First-principles data

BEEF-vdW run on Mo4AlC2As (No. 187), on the lattice of Nb4AlC2As finished: calculated band gap = 0.00 eV
PET-OMat-S (machine-learned potential) run on SrFeCoSi2 (No. 119), +2.25% biaxial strain in the (001) plane (remark: without LO-TO splitting) finished: top optical phonon = 381 cm-1
HSE06 run on MoSn2Se6 (No. 12) finished: net moment = 0.22 μB/atom
PBEsol run on Mg3BeN2O (No. 123) finished: long-wavelength refractive index (mean over directions) = 2.188
MN15 run on InGaPAs (Pmm2), -3.6% uniaxial strain along [001], other dimensions held finished: calculated smallest direct gap = 2.668 eV
GW (G₀W₀@r²SCAN) run on K2MgCdP2 (P-4m2), on the lattice of K2MgCdAs2 finished: calculated smallest direct gap = 1.679 eV
PET-OMAD-S (machine-learned potential) run on pyrite-type OsSe2 finished: Poisson's ratio (Hill average) = 0.244, longitudinal speed of sound in a polycrystal = 5.126 km/s, transverse speed of sound in a polycrystal = 2.982 km/s, elastic Debye temperature = 380.0 K
optB86b-vdW+U run on Ti6O (No. 162) finished: density of states within about 0.2 eV of the Fermi level = 0.732 states/eV per atom
HSE03 run on In6Al2O (Fm-3m) (remark: without LO-TO splitting) finished: top optical phonon = 177 cm-1
PBEsol run on cubic Cu3N, +2.4% biaxial strain in the (110) plane finished: energy relative to the unstrained cell = 7.854 meV/atom, mean in-plane stress, positive in tension = 3.953 GPa
HSE06+BSE run on KCuCl2 (No. 122), +1.5% biaxial strain in the (001) plane finished: binding energy of the lowest direct exciton = 0.703 eV, energy of the lowest bright exciton = 2.279 eV
r2SCAN run on CaLaCu2As2 (No. 164) finished: density = 6.098 g/cm³, mean distance to the nearest neighbour = 2.645 Å, lattice constant a = 4.153 Å, lattice constant c = 8.313 Å, mean distance from the Cu site to its 3 nearest neighbours = 2.401 Å